Computed values

| Crystal | Symmetry | Case | Theory | Result |
|---|---|---|---|---|
| rhombohedral ScMgAu4Zn2 | #166 | - | r²SCAN | single-crystal elastic constant C11 164 GPa; single-crystal elastic constant C12 94.7 GPa; single-crystal elastic constant C13 88.6 GPa; single-crystal elastic constant C33 162 GPa; single-crystal elastic constant C44 20.5 GPa; single-crystal elastic constant C14 -16.7 GPa |
| CsTlSeO4 | I-4 | - | r²SCAN+rVV10 | Se 4p PDOS per atom integrated over occupied states 1.4; Se 4p-band center vs. VBM (occupied states) -5.26 eV; O 2p PDOS per atom integrated over occupied states 4.9; O 2p-band center vs. VBM (occupied states) -2.25 eV |
| tetragonal TmRh2Si2 | #139 | - | r²SCAN | E_form -1.19 eV atom⁻¹ |
| orthorhombic TiIrGa2 | #63 | - | r²SCAN | interband contribution to ε_2 at 3 eV 19; interband contribution to ε_2 at 5 eV 8.8 |
| rhombohedral Sc3Ni8Al | #160 | - | r²SCAN | C_abs/V of a small sphere in water (400–700 nm) 17 μm²/μm³; C_abs/V of a small sphere in water (700–1350 nm) 3.8 μm²/μm³ |
| cubic TiMoCrMn | #216 | - | r²SCAN | magnetization M 0.20 Bohr magnetons per atom |
| cubic Ag3Sn5P6 | #217 | - | r²SCAN | energy above the ground-state hull 19 meV per atom; crystal binding energy relative to isolated atoms 3.27 eV atom⁻¹; theoretical density 5.62 g cm⁻³; E_form (SOC) -0.037 eV atom⁻¹ |
| monoclinic La5ScSe6 | #12 | - | r²SCAN+rVV10 | zz component of the Sc electric-field-gradient tensor in its principal axis system 0.57 ×10²¹ V/m²; EFG asymmetry parameter η at the Sc site 0.11; absolute value of the nuclear quadrupole coupling constant of scandium 3.03 MHz; maximum scandium nuclear quadrupole resonance (NQR) frequency 0.648 MHz |
| orthorhombic C18H10FeN6Ni | #58 | - | r²SCAN+rVV10 | single-crystal elastic constant C11 55.1 GPa; single-crystal elastic constant C12 3.4 GPa; single-crystal elastic constant C13 48.5 GPa; single-crystal elastic constant C22 38.8 GPa; single-crystal elastic constant C23 -0.3 GPa; single-crystal elastic constant C33 74.1 GPa |
| SrGeRuO5 | C2/c | 99Ru Mössbauer spectrum | r²SCAN | ruthenium isomer shift referenced to metallic ruthenium -0.31 mm/s; nuclear quadrupole coupling constant of ruthenium 0.41 mm/s; zz component of the Ru electric-field-gradient tensor in its principal axis system 5.27 ×10²¹ V/m²; EFG asymmetry parameter η at the Ru site 0.31 |
| ThVO4Cl | C2/m | - | HSE | calculated bandgap energy 4.02 eV |
| orthorhombic Ba2BiSe4 | #55 | - | r²SCAN+rVV10 | Ba 5d partial density of states at the Fermi level per eV per Ba atom 0.13; Bi 6s partial density of states at the Fermi level per eV per Bi atom 0.43; Bi 6p partial density of states at the Fermi level per eV per Bi atom 0.067; Se 4p partial density of states at the Fermi level per eV per Se atom 0.93 |
| triclinic CuPdSe2 | #2 | - | r²SCAN | Cu 3d PDOS per atom integrated over occupied states 9.6; centroid of the occupied Cu 3d PDOS (E_F = 0) -2.64 eV; Pd 4d PDOS per atom integrated over occupied states 9.0; centroid of the occupied Pd 4d PDOS (E_F = 0) -2.74 eV; Se 4p PDOS per atom integrated over occupied states 4.5; centroid of the occupied Se 4p PDOS (E_F = 0) -3.27 eV |
| Rb2SnTe3 | P-1 | - | r²SCAN+rVV10 | zz component of the Sn electric-field-gradient tensor in its principal axis system 10.6 ×10²¹ V/m²; EFG asymmetry parameter η at the Sn site 0.91 |
| monoclinic Cd2MnSbO6 | #12 | - | r²SCAN+U | mean atoms-in-molecules (AIM) basin volume for Cd 14.1 Å^3; mean atoms-in-molecules (AIM) basin volume for Mn 8.1 Å^3; mean atoms-in-molecules (AIM) basin volume for Sb 8.8 Å^3; mean atoms-in-molecules (AIM) basin volume for O 12.0 Å^3 |
| RhCuZn6 | Pmm2 | - | r²SCAN | Re ε_r at 633 nm wavelength -9.6; ε″(633 nm) 17 |
| ZrTa(PO4)3 | R3c | - | r²SCAN | mean atomic volume 14.8 Å3/atom |
| triclinic La5MnOs3O16 | #2 | - | r²SCAN+U | La 5d PDOS per atom integrated over occupied states 1.1; La 5d-band center vs. VBM (occupied states) -4.07 eV; La 4f PDOS per atom integrated over occupied states 0.2; La 4f-band center vs. VBM (occupied states) -3.04 eV; Mn 3d PDOS per atom integrated over occupied states 5.1; Mn 3d-band center vs. VBM (occupied states) -2.63 eV |
| trigonal SrCaAu2Al2 | #164 | - | r²SCAN | interband contribution to ε_2 at 0.5 eV 32; interband contribution to ε_2 at 0.75 eV 21; interband contribution to ε_2 at 1 eV 33; interband contribution to ε_2 at 1.25 eV 29; interband contribution to ε_2 at 1.5 eV 25; interband contribution to ε_2 at 2 eV 11 |
| Sr2Au3Ga | Fmmm | - | r²SCAN | E_form -0.74 eV atom⁻¹ |
| triclinic La13Gd3O24 | #1 | - | r²SCAN | effective mass of holes in a direction inclined at 11° to [111] 4.6 m₀; hole effective mass at 14 degrees from the crystallographic c direction 12 m₀; effective mass of holes in a direction inclined at 12° to [1−10] 21 m₀ |
| monoclinic KNaZnCl4 | #11 | - | r²SCAN+rVV10 | hole effective mass along the b axis 0.65 m₀; hole effective mass m_h* at 11° from the (100) normal 15 m₀; hole effective mass at 11 degrees from the crystallographic c direction 26 m₀ |
| Ba2Sr3CaS6 | C2/m | - | r²SCAN+rVV10 | Ba 5p PDOS per atom integrated over occupied states 6.0; Ba 5p-band center vs. VBM (occupied states) -11.40 eV; S 3p PDOS per atom integrated over occupied states 5.5; S 3p-band center vs. VBM (occupied states) -1.01 eV |
| SrCa2CdBr8 | P2/m | - | r²SCAN+rVV10 shifted to the HSE06 gap | refractive index in the long-wavelength limit 1.82; ε_∞ 3.30; n(589 nm) 1.85; optical anisotropy Δn in the long-wavelength limit 0.021; birefringence value (Δn) at λ = 589 nm 0.021; constringence 30 |
| orthorhombic Li3IO4 | #31 | - | r²SCAN | electron effective mass m* 1.50 m₀ |
| La3Mn4AmO12 | Pm | - | r²SCAN+U | E_form -2.93 eV atom⁻¹ |
| trigonal KPbNpCl6 | #163 | - | r²SCAN+rVV10 | electron density-of-states effective mass 23 m₀; effective density of states in the conduction band at 300 K 2.8e+21 cm⁻³; ΔE to next CB (same spin) 0.00 eV; hole density-of-states effective mass 19 m₀; effective DOS N_v (T = 300 K) 2.2e+21 cm⁻³; valence-band separation E_v1 − E_v2 within the VBM spin channel 0.00 eV |
| orthorhombic SrZn2Ga | #38 | - | r²SCAN | position of the reflectivity dip 550 nm; reflectivity at the dip 54 % |
| orthorhombic CrPd5Au6 | #71 | - | r²SCAN | largest sphere-integrated spin magnetisation 3.68 Bohr magnetons |
| SrAu2Sn2 | P4/nmm | - | r²SCAN | interband contribution to ε_2 at 0.5 eV 73; interband contribution to ε_2 at 0.75 eV 32; interband contribution to ε_2 at 1 eV 20; interband contribution to ε_2 at 1.25 eV 24; interband contribution to ε_2 at 1.5 eV 16; interband contribution to ε_2 at 2 eV 14 |
| triclinic C13H15F5OZn | #2 | - | r²SCAN+rVV10 shifted to the HSE06 gap | energy at which direct absorption first reaches 1 per micrometre 5.50 eV; calculated energy difference ΔE (absorption onset minus band gap) 0.05 eV; energy at which direct absorption first reaches 10 per micrometre 5.52 eV; direct optical absorption coefficient α at λ = 589 nm 0.00 per μm; η_max of an ideal 0.5 μm thick solar cell (direct transitions only) 0.0 % |
| tetragonal SrAgMgF6 | #102 | - | r²SCAN | zz component of the Mg electric-field-gradient tensor in its principal axis system -1.28 ×10²¹ V/m²; EFG asymmetry parameter η at the Mg site 0.67; absolute value of the nuclear quadrupole coupling constant of magnesium 6.14 MHz; maximum magnesium nuclear quadrupole resonance (NQR) frequency 1.72 MHz |